At the DFT (r2SCAN) level, LaY3Cu2 (P4/mmm) shows an average volume per atom of 26 Å³ per atom. According to DFT (r2SCAN), KLuCuS3 (Cmcm) has a d_NN(Cu–S) of 2.28 angstrom, a d_NN(Lu–S) of 2.66 angstrom and a d_NN(K–S) of 3.25 angstrom. At the r2SCAN+U shifted to the HSE06 gap level, Y2V2O7 (P-1) shows a calculated offset of the absorption onset above the band gap of 0.09 eV, a lowest photon energy with direct absorption coefficient α_dir ≥ 10 μm⁻¹ of 1.76 eV and a theoretical maximum power conversion efficiency of a 0.5 μm thick solar cell from direct absorption of 20.3 %. According to DFT (r2SCAN), MnPdPt2 (P4/mmm) has a net magnetic moment μ of 0.0 μB/atom. According to r2SCAN+rVV10, Ba2ScAlS5 (Cmc21) has a calculated V(∂E_g^dir/∂V) of 1.05 eV and a bulk modulus of elasticity of 49.1 GPa. According to DFT (r2SCAN), Mg4ZnIn5 (P4/mmm) has a per-atom electron population of the occupied Zn(3d) states of 10, a mean energy of the filled zinc 3d states measured from the Fermi level of -7.66 eV, a per-atom electron population of the occupied In(5s) states of 1.4, a mean energy of the filled indium 5s states measured from the Fermi level of -5.42 eV, a per-atom electron population of the occupied In(5p) states of 2.7 and a mean energy of the filled indium 5p states measured from the Fermi level of -3.18 eV. At the hybrid DFT (HSE06) level, Rb2BaPuO5 (Immm) shows a calculated min. direct gap of 2.79 eV. At the r2SCAN+rVV10 level, BaLaAuTe3 (P21/m) shows a hole effective mass along b of 0.26 m_0, a hole mass 13° off the bc-plane normal of 2.6 m_0 and a m_h at 13° to [001] of 11 m_0. At the DFT (r2SCAN) level, Ti2NbGa (P4/mmm) shows a per-atom electron population of the occupied Ti(3d) states of 2.8, a mean energy of the filled titanium 3d states measured from the Fermi level of -1.36 eV, a per-atom electron population of the occupied Nb(4d) states of 4.5, a mean energy of the filled niobium 4d states measured from the Fermi level of -1.57 eV, a per-atom electron population of the occupied Ga(4s) states of 1.1 and a mean energy of the filled gallium 4s states measured from the Fermi level of -6.95 eV. According to DFT (r2SCAN), NiRuIr (Imm2) has an imaginary part of the dielectric constant due to interband transitions at 0.5 eV of 149, an imaginary part of the dielectric constant due to interband transitions at 0.75 eV of 115, an imaginary part of the dielectric constant due to interband transitions at 1 eV of 104, an imaginary part of the dielectric constant due to interband transitions at 1.25 eV of 79, an imaginary part of the dielectric constant due to interband transitions at 1.5 eV of 67 and an imaginary part of the dielectric constant due to interband transitions at 2 eV of 44. At the r2SCAN+rVV10 level, Cs2Yb2BiAs (P4mm) shows an average Bader charge of Cs of 0.65 e, an average Bader charge of Yb of 1.26 e, an average Bader charge of Bi of -1.87 e and an average Bader charge of As of -1.97 e. At the DFT (r2SCAN) level, HfTiCAs (P63mc) shows an average volume per atom of 15 Å³ per atom.